Calculated properties

With ωB97M-V/SMD//B3LYP-D4, we obtain for the third transition state in the aqueous cleavage of the Si-Si bond of SiH3-SiH3 (a cluster model of silicon) by HF2⁻ (4 further explicit waters, etchant at 1 mol/L, associative path; at this point: 2 H transfers) a Si–Si(leaving group) Wiberg bond index of 0.05, an intrinsic atomic orbital (IAO) charge on the Si center of 1.05 e and an IAO partial charge of the leaving silicon atom of -0.08 e.

Calculations on a surface O atom (bonded to H and 2 Al; level with the adsorbate-free surface's top heavy atom) beside reacted HBr (split into Br (on Al) and H (on O)) on clean surface of Al2O3 in the amorphous phase (adsorbed at an areal density of 0.90/nm²) with r2SCAN+rVV10 (remark: one small patch, and a learned potential made the glass; other products may be lower) yield an interatomic distance between bonded O and H atoms of 0.96 angstrom, a shortest O–Al bond length of 1.82 angstrom and a longest O–Al bond length of 1.90 angstrom.

With r2SCAN on r2SCAN+rVV10 geometries, we obtain for intact adsorbed H2S on clean, dimerized Si0.5Ge0.5(100) with p(2x2) dimer buckling (adsorbed at an areal density of 0.82/nm²) (remark: one random arrangement of the alloy; at best metastable, as a reacted form is lower) a ΔVL on adsorption with respect to the adsorbate-free substrate of -0.41 eV.

Calculations on CHCHCHCC(ads) → CHCHCH(ads) + C2(ads) on η2-phase CuAl(001), Al/Cu-terminated, Miller indices referred to axes b < c < a with r2SCAN+rVV10//rev-vdW-DF2 (remark: the same calculation in rev-vdW-DF2 missed its lab check; the surface itself rearranges) yield an activation energy from the adsorbed reactant of 0.93 eV.

With r2SCAN, we obtain for polar orthorhombic Hf0.25Zr0.75O2 (space group 29) with cation-site Ba at 6.25% and compensating O vacancies on 3.12% of the O sublattice (unstressed, one Zr23Hf7Ba2O62 SQS, uniform polarization inversion, SA-type oxygen displacement across the cation planes, Pbcm structure on the path) (remark: not checked against measurements) a ferroelectric switching barrier of 127.2 meV per formula unit, an E_reversed − E_initial (dopants fixed in place) of 0.6 meV per formula unit and a Ps along c (ΔP/2) of 61.4 μC/cm².

With DD-RSH-CAM, we obtain for K on Si's site in ZrSiO4 (I41/amd) (remark: the carriers may be the host's own; a charge may not be stable) a (3+/2+) triple donor level above the valence band of 1.35 eV and a (3+/2+) triple donor level below the conduction band of 6.65 eV.

With harmonic transition-state theory on r2SCAN+rVV10//rev-vdW-DF2, we obtain for the decomposition of SiHCl3* to SiCl3* + H* on the Ni/Si termination of NiSi(111) in the presence of preadsorbed nickel (7.8 atoms/nm²) (surface cell area 1.16 nm²) (remark: the same calculation in rev-vdW-DF2 missed its lab check on clean surfaces' barriers; no saddle, as the path falls straight to the products; may be too fast, as any rise to the separated fragments isn't counted) a log10 of the fraction of gas-phase collisions with the surface that lead to reaction at 300 °C of 0.0.

Calculations on a Zn atom (bonded to 4 O; 3.48 Å from the defect) at interstitial H (charge -1; as H on metal; nearest metals Zn at 1.8 Å, Ga at 1.8 Å, Zn at 2.2 Å, Zn at 2.5 Å and Zn at 2.7 Å) in amorphous In-Ga-Zn-O (In:Ga:Zn = 1:1:4) with r2SCAN (remark: such values missed their lab check; a learned potential made the glass; usually not the lowest form at this charge; the sign means little, as η is near 1) yield a ⁶⁷Zn quadrupolar coupling constant C_Q of -12.9 MHz and a ηQ of 0.91.

With RPBE//r2SCAN+rVV10, we obtain for the etch step (*O)SiF3 + CH3F(g) → *OCH3 + SiF4(g) (CH3F breaking the last Si-O back bond; once the site has reacted with 2 HF) on amorphous SiO2 with 4.1 × 10¹⁴ F atoms/cm² (Si center with bond distances of 1.56, 1.57 and 1.57 Å to F and 1.60 Å to O before reaction, 1.60 Å bond cleaved, 1.45 nm² simulation cell) (remark: r2SCAN+rVV10 missed its lab check on barriers; one patch of a glass that a learned potential made; one site of one small amorphous model; the surface is metastable, as it has a lower form) an energy barrier from the adsorbed reactants to the transition state of 3.60 eV, a TS energy relative to isolated reactants of 3.45 eV and a reverse barrier from the adsorbed products of 3.18 eV.

With RPBE on r2SCAN geometries, we obtain for an Al-for-Hf substitution (Al_Hf) in HfC (hafnium(IV) carbide) (No. 225) (remark: not checked against measurements) an Al impurity formation energy, referenced to bulk Al and bulk Hf of 3.86 eV.

With r2SCAN on HSE06 geometries, we obtain for the La-Sc pair (La_Hf–Sc_Hf) in HfZrO4 (hafnium zirconate) (No. 7) (polar orthorhombic phase, Hf and Zr in alternate (001) planes, charge -1, spin 1/2, about C1 symmetry, nucleus: Sc with 7 O at 2.06 to 2.31 Å, part of the defect, 2.1 Å from the atom with the most spin) (remark: this charge is never the stable one) a ∫(ρ↑ − ρ↓) dV over the atom's Voronoi cell of -0.010 electrons.

Calculations on gaseous NMe2 (name: dimethylaminyl radical) with binary-encounter-Bethe (BEB) theory on G0W0 levels//ωB97X-D3(BJ) (remark: this method missed its lab check) yield a total electron-impact ionization cross section at the peak of 8.24 Å².

Calculations on an O atom (of a hydroxyl; neighbours Zn at 2.07 Å (which has 3 O), In at 2.24 Å (6 O), Zn at 2.25 Å (5 O); H at 0.966 Å; 0.97 Å from the defect) at interstitial H (charge -1; as a hydroxyl; nearest metals Zn at 2.6 Å, Zn at 2.7 Å, In at 2.7 Å, Ga at 3.0 Å and Zn at 3.2 Å) in amorphous In-Ga-Zn oxide (In:Ga:Zn = 2:1:2) with HSE06 on r2SCAN geometries (remark: such values missed their lab check; a learned potential made the glass; it may ionize in a larger cell; metals trap two of the electrons, and in HSE06 such forms are almost never as stable as charge +1; includes a lasting rearrangement of the glass) yield a ¹⁷O NMR quadrupolar coupling parameter C_Q of -6.96 MHz and a ηQ of 0.66.

Calculations on an O atom (neighbours Ga at 1.88 Å (which has 3 O), Ga at 1.92 Å (5 O), Zn at 1.99 Å (4 O); 1.79 Å from the defect) at an O vacancy with one H 4.0 Å away (charge -1; as H on metal; the missing O was bonded to 2 Ga and 2 Zn; the metals nearest to the vacant site are Ga at 1.3 Å, Zn at 1.8 Å, Zn at 2.1 Å, Zn at 3.2 Å and Zn at 3.4 Å) in amorphous GaZnO_x (Ga/Zn = 1/1) with HSE06 ΔSCF on r2SCAN geometries (remark: not checked against measurements; a learned potential made the glass; metals trap two of the electrons; without the cell's charged background, about 0.2 eV higher per unit of positive charge) yield an O 1s BE shift vs. mean O BE of the defect-free film of -1.22 eV.

With PBEsol at r2SCAN's lattice, we obtain for the Al-P pair (Al_Ge–P_Ge) in alpha-quartz germanium(IV) oxide (charge 0, C1 symmetry, local vibrational mode: the 3rd highest of 12, mainly a stretch of O-P) (remark: its lab check passed, but had no case like this) a wave number within the harmonic approximation of 1020 1/cm.

Calculations on a Si dangling bond (backed by two O and one Si) with added SH near the interface of SiO2 on Si(001) (model 2) (0.9 angstroms inside the SiO2 (amorphous) from interface 1) with HSE06 (remark: one site in one model; the defect moves or rebonds away from this site; the site was built around H, so may be tight; a lower structure may be missing; its depth differs with its charge; not checked against measurements) yield a binding energy of SH (positive for bound) referenced to the free SH radical, EF at the valence-band maximum of Si of 1.62 eV, a ΔEb (positive if bound) vs. free •SH, EF = (E_VBM + E_CBM)/2 of Si of 2.18 eV and a binding energy (positive if bound) relative to a free SH radical, Fermi level at the CBM of Si of 2.75 eV.